TaV4Ni [Cmmm] by PET-OMat-S (machine-learned potential) (remark: doubtful: the cell and its end members may not have kept one structure) → mixing enthalpy with respect to Cmmm V5Ni and Cmmm Ta5Ni 12.28 meV atom⁻¹